Simulation summary

Crystal & Symmetry & Case & Theory & Remark & Result & observed \\
\hline
HfTi2Ru3 & P4/mmm & - & DFT (r2SCAN) & - & lowest Γ-point phonon frequency excluding acoustic modes (imaginary reported as negative) 92.70 1/cm & - \\
HfSSe & P3m1 & +2% biaxial strain in the (0001) plane & rVV10 & - & lowest Γ-point phonon frequency excluding acoustic modes (imaginary reported as negative) 14.64 1/cm & - \\
CaAuHg3 & I4mm & - & DFT (r2SCAN) & - & lowest Γ-point phonon frequency excluding acoustic modes (imaginary reported as negative) 24.65 1/cm & - \\
rhombohedral CrInO2 & R-3m & (11-20) biaxial strain, ε = +0.5% & DFT (PBEsol) & - & lowest Γ-point phonon frequency excluding acoustic modes (imaginary reported as negative) 59.52 1/cm & - \\
orthorhombic MoRu2Nb3 & Amm2 & - & PET-OMat-S (machine-learned potential) & - & lowest Γ-point phonon frequency excluding acoustic modes (imaginary reported as negative) 117.7 1/cm & - \\
Ba2Sb2O5 & P21/c & - & DFT (PBEsol) & - & lowest Γ-point phonon frequency excluding acoustic modes (imaginary reported as negative) 37.11 1/cm; average ε_∞ 5.301; mean long-wavelength refractive index 2.302 & - \\
tetragonal PtWZr6 & I4/mmm & -2.4% [110] uniaxial strain & DFT (r2SCAN) & - & lowest Γ-point phonon frequency excluding acoustic modes (imaginary reported as negative) 98.80 1/cm & - \\
CaPdPtGa2 & I-4m2 & - & PET-OMat-S (machine-learned potential) & - & lowest Γ-point phonon frequency excluding acoustic modes (imaginary reported as negative) 96.07 1/cm & - \\
tetragonal Au2BeBr4 & I-42m & - & DFT (r2SCAN) & - & lowest Γ-point phonon frequency excluding acoustic modes (imaginary reported as negative) -32.56 1/cm; average ε_∞ 4.581; mean long-wavelength refractive index 2.140 & - \\
monoclinic CdAg2SiSe3Te & Cm & (100) biaxial strain, ε = +1.5% & DFT (r2SCAN) & - & lowest Γ-point phonon frequency excluding acoustic modes (imaginary reported as negative) 27.64 1/cm & - \\
tetragonal InZnRh2 & P4/mmm & (110) biaxial strain, ε = -1% & hybrid DFT (HSE06) & - & lowest Γ-point phonon frequency excluding acoustic modes (imaginary reported as negative) 133.4 1/cm & - \\
CoNiCuAl2 & P3m1 & - & HISS & - & lowest Γ-point phonon frequency excluding acoustic modes (imaginary reported as negative) 171.0 1/cm & - \\
WC-type zirconium monosulfide & - & (10-10) biaxial strain, ε = -1% & DFT (r2SCAN) & - & lowest Γ-point phonon frequency excluding acoustic modes (imaginary reported as negative) 315.5 1/cm & - \\
Sr2CoZnO2Se2 & P3m1 & -1.5% uniaxial strain along [11-20] & CHGNet 0.3.0+D3(BJ) (machine-learned potential) & not the ground state & lowest Γ-point phonon frequency excluding acoustic modes (imaginary reported as negative) 50.93 1/cm & - \\
AgSeO3 & P21/m & +4.5% biaxial strain in the (001) plane & DFT (PBEsol) & - & lowest Γ-point phonon frequency excluding acoustic modes (imaginary reported as negative) -233.3 1/cm & - \\
Ag2AuIn & P4/mmm & - & rev-vdW-DF2 & - & lowest Γ-point phonon frequency excluding acoustic modes (imaginary reported as negative) 70.42 1/cm & - \\
tetragonal PtCaN & P4_2/mmc & - & DFT (r2SCAN) & - & lowest Γ-point phonon frequency excluding acoustic modes (imaginary reported as negative) 61.05 1/cm & - \\
K2NiF4-type dicalcium silicate & I4/mmm & sheared by +4.5% between the [001] and [100] axes & vdW-DF3-opt1 & - & lowest Γ-point phonon frequency excluding acoustic modes (imaginary reported as negative) 196.1 1/cm & - \\
monoclinic lead zirconate & P2_1/m & under 8 GPa pressure & DFT (PBEsol) & - & lowest Γ-point phonon frequency excluding acoustic modes (imaginary reported as negative) 57.32 1/cm; average ε_∞ 6.687; mean long-wavelength refractive index 2.586 & PbZrO3 (Pbam) at ambient pressure: electronic permittivity 4.8, refractive index 2.2 (at 589 nm, greatest principal value) \\
rhombohedral YCaSeS & R3m & - & DFT (PBEsol) & - & lowest Γ-point phonon frequency excluding acoustic modes (imaginary reported as negative) 157.5 1/cm & - \\
cubic PdCuSc2 & Fm-3m & - & hybrid DFT (HSE06) & - & lowest Γ-point phonon frequency excluding acoustic modes (imaginary reported as negative) 76.42 1/cm & - \\
trigonal GaInBP3 & P3m1 & -2% [0001] uniaxial strain & DFT (PBEsol) & - & lowest Γ-point phonon frequency excluding acoustic modes (imaginary reported as negative) 52.16 1/cm; κ_l,avg (300 K) 7.010 W/(m K); phonon thermal conductivity perpendicular to the c-axis at 300 K 7.350 W/(m K); c-axis lattice thermal conductivity at 300 K 6.330 W/(m K); κ_l,avg (300 K, no isotope scattering) 7.069 W/(m K) & - \\
monoclinic Au5Cr & P2/m & - & MACE-MPA-0 (machine-learned potential) & not the ground state & lowest Γ-point phonon frequency excluding acoustic modes (imaginary reported as negative) 64.18 1/cm & - \\
CuInTe2 & I-42d & -1% uniaxial strain along [100] & PET-OMAD-S (machine-learned potential) & - & lowest Γ-point phonon frequency excluding acoustic modes (imaginary reported as negative) 45.88 1/cm & - \\